With OFR2, we obtain for Zr3Ni (space group Pm-3n, cubic) a calculated band gap of 0.00 eV.
With HSE12s, we obtain for IrCoGa2 (space group P4/mmm, tetragonal) a calculated band gap of 0.00 eV.